Simulation summary

[PBE] Nb3Zr2SiCN3 (Cm), neutral Nb vacancy (5-fold site), simulation box of 30 atoms: density of states within about 0.4 eV of the Fermi energy = 0.368 states/eV per atom
[r2SCAN] Al2PSb (P3m1), (11-20) face, 18.4 Å thick layer: surface energy σ = 0.52 J m⁻²